- monoclinic CsTl3In4Se6 (space group C2/m), (001) facet: r²SCAN+rVV10 (remark: may be polar) γ_surf 0.74 J m-2
- trigonal ScBePS (space group P3m1), (01-13) facet: r²SCAN+rVV10 γ_surf 0.90 J m-2
- CsBa2Au2Bi (space group P-3m1), (01-12) surface: r²SCAN+rVV10 γ_surf 0.43 J m-2
- tetragonal SrTa2H7 (space group I41md), (101) facet: r²SCAN γ_surf 0.92 J m-2
- tetragonal WO3 (space group P4/ncc), (001) facet: r²SCAN+rVV10 γ_surf 0.53 J m-2
- clausthalite (PbSe), (100) facet: r²SCAN+rVV10 γ_surf 0.38 J m-2
- orthorhombic WFe5P3 (space group Amm2), (102) facet: r²SCAN γ_surf 1.48 J m-2
- orthorhombic Ti2VAl (space group Cmcm), (111) facet: r²SCAN γ_surf 2.29 J m-2